Simulation summary

- bare tetragonal SrTiO3(001), SrO-ended, ordered monolayer of the carboxylic acid C11H5F17O2 (R-COOH → RCOO* + H*, R = 1H,1H,2H,2H-perfluorodecyl, H* on a surface anion): optB88-vdW on rev-vdW-DF2 geometries (remark: this kind of calculation missed its lab check) optimal packing density among 1.65, 2.2 and 3.3 (lowest energy per molecule) 1.65 molecules/nm²
- bare TiN(100), ordered monolayer of the thiol C11H25NS (R-SH → RS* + ½ H2, R = 11-aminoundecyl): optB88-vdW on rev-vdW-DF2 geometries (remark: this kind of calculation missed its lab check) optimal packing density among 3.2, 3.74 and 4.48 (lowest energy per molecule) 4.48 molecules/nm²
- pristine (111) facet of Rh, ordered monolayer of the carboxylic acid C9H18O2 (R-COOH → RCOO* + ½ H2, R = octyl): optB88-vdW on rev-vdW-DF2 geometries (remark: this kind of calculation missed its lab check) optimal packing density among 4.02, 4.6 and 5.36 (lowest energy per molecule) 4.02 molecules/nm²
- bare β-Ga2O3(010), ordered monolayer of the phosphonic acid C8H19O3P (R-PO(OH)2 → RPO3H* + H*, R = octyl, H* on a surface anion): BEEF-vdW on rev-vdW-DF2 geometries (remark: this kind of calculation missed its lab check; at one density or more, protons moved, so the layer isn't quite the equation's product; at one density or more, includes a rearrangement of the surface) optimal packing density among 1.46, 2.91 and 4.37 (lowest energy per molecule) 1.46 molecules/nm²
- bare AlN(10-10), ordered monolayer of the thiol C11H24S (R-SH → RS* + H*, R = undecyl, H* on a surface anion): rev-vdW-DF2 (remark: this kind of calculation missed its lab check) optimal packing density among 2.59, 3.24 and 4.32 (lowest energy per molecule) 3.24 molecules/nm²
- bare NiAl(110) surface, ordered monolayer of C6H6O (R-OH → RO* + ½ H2, R = phenyl): BEEF-vdW on rev-vdW-DF2 geometries (remark: this kind of calculation missed its lab check) packing density with the lower energy per molecule (3.46 vs. 4.33) 4.33 molecules/nm²
- pristine (0001) facet of Co, ordered monolayer of the carboxylic acid C13H23F3O2 (R-COOH → RCOO* + ½ H2, R = 12,12,12-trifluorododecyl): r2SCAN+rVV10 on rev-vdW-DF2 geometries (remark: this kind of calculation missed its lab check) optimal packing density among 3.17, 3.81 and 4.76 (lowest energy per molecule) 4.76 molecules/nm²
- clean monoclinic ZrO2(001), ordered monolayer of the alcohol C18H38O (R-OH → RO* + H*, R = octadecyl, H* on a surface anion): r2SCAN+rVV10 on rev-vdW-DF2 geometries (remark: this kind of calculation missed its lab check) packing density with the lower energy per molecule (2.48 vs. 3.73) 2.48 molecules/nm²
- pristine (111) facet of Pd, ordered monolayer of the phosphonic acid C18H39O3P (R-PO(OH)2 → RPO3H* + ½ H2, R = octadecyl): optB88-vdW on rev-vdW-DF2 geometries (remark: this kind of calculation missed its lab check; r2SCAN+rVV10's magnetism here may be an artefact; at one density or more, without spin, though the layer may be magnetic) optimal packing density among 3.81, 4.36 and 5.09 (lowest energy per molecule) 3.81 molecules/nm²
- pristine (111) facet of Pt, ordered monolayer of the carboxylic acid C11H5F17O2 (R-COOH → RCOO* + ½ H2, R = 1H,1H,2H,2H-perfluorodecyl): r2SCAN+rVV10 on rev-vdW-DF2 geometries (remark: this kind of calculation missed its lab check) optimal packing density among 2.5, 3 and 3.75 (lowest energy per molecule) 3.00 molecules/nm²
- pristine (111) facet of Al, ordered monolayer of the thiol C7H8S (R-SH → RS* + ½ H2, R = benzyl): optB88-vdW on rev-vdW-DF2 geometries (remark: this kind of calculation missed its lab check) optimal packing density among 3.63, 4.15 and 4.84 (lowest energy per molecule) 3.63 molecules/nm²
- clean (0001) facet of α-phase Al2O3, ordered monolayer of the thiol C12H23F3S (R-SH → RS* + H*, R = 12,12,12-trifluorododecyl, H* on a surface anion): BEEF-vdW on rev-vdW-DF2 geometries (remark: this kind of calculation missed its lab check; at one density or more, protons moved, so the layer isn't quite the equation's product; at one density or more, includes a rearrangement of the surface; at one density or more, a surface atom has sunk, which raises the work function, and another form may be as low) optimal packing density among 2.56, 3.41 and 3.83 (lowest energy per molecule) 3.83 molecules/nm²